Simulation summary

Calculations on GeSiS2Se2 (P1) (P1 order with 67% unlike pairs) with PBE+D3 (remark: doubtful: it includes the strain energy of another functional's geometry) yield a total energy minus that of the C2 configuration in which 67% of pairs are unlike of -0.229 meV atom⁻¹.